Computed values

compound, symmetry, functional, onset of direct absorption at 1 per μm [eV], theoretical onset above band gap [eV], onset of direct absorption at 10 per μm [eV], direct absorption at 589 nm [per μm], efficiency of an ideal solar cell 0.5 μm thick by direct absorption [%]
Li2CaRuF8, Cmmm, r2SCAN shifted to the HSE06 gap, 4.11, 1.12, 5.65, 0.00, 0.1
tetragonal K₂SrI₂Cl₂, #139, r2SCAN shifted to the HSE06 gap + SOC, 4.57, 0.11, 5.61, 0.00, 0.0